Simulation summary

Compound & Case & Functional & Remark & Activation energy for reaction out of the adsorbed state from the Arrhenius equation at 250 °C [eV] & log10(k/s⁻¹) from the adsorbed state at 250 °C & Base-10 logarithm of the reverse rate coefficient in s⁻¹ at 250 °C & log10 of the one-way (forward) rate per site in s⁻¹ at 250 °C, with no reverse reaction \\
\hline
GaN(0001) with 3/4 ML OH and 1/4 ML H$_2$O on the top-layer Ga atoms & reaction O-H* + RuO4 → O-RuO3(OH)*, lateral cell area 1.05 nm², under 10 Pa of gas & transition-state theory on HSE06-D3(BJ)//r2SCAN+rVV10 & r2SCAN+rVV10 missed its lab check on sticking probabilities; a higher saddle may lie on the way; a lower path may exist; its electronic state is in doubt; other bonds change too; the polar slab has an unscreened field; the slab has a lower form & 1.00 & 1.1 & 10.7 & -6.8 \\